According to RPBE ΔSCF on r²SCAN+rVV10 geometries, a surface Co atom (bonded to H and 7 Si; 0.6 Å below the adsorbate-free surface's top heavy atom) beside reacted SiH2(NEt2)2 (split into C8H21N2Si (on Co and Si) and H (on Co)) on bare CoSi2(111), ending in a Si-Co-Si trilayer (coverage 0.91 per nm²) (remark: its lab check passed, but had no case like this; its calibration, in a metal, may not carry over; other products may be lower) has a core-level Co 2p3/2 binding energy (from the Fermi level, calibrated to one measured line) of 778.61 eV.

According to r²SCAN ΔSCF on r²SCAN+rVV10 geometries, a surface Co atom (bonded to 9 Co, and to Mo of the adsorbate; 0.2 Å below the adsorbate-free surface's top heavy atom) beside the adsorbed product of the step MoOCl4 → MoOCl3* + Cl* on clean Co(0001) (at a coverage of 1.19/nm²) (remark: its lab check passed, but had no case like this; its calibration, in a metal, may not carry over; the product may have lower forms; about the mean of a spin-split line) has a core-level Co 2p3/2 binding energy (from the Fermi level, calibrated to one measured line) of 778.49 eV.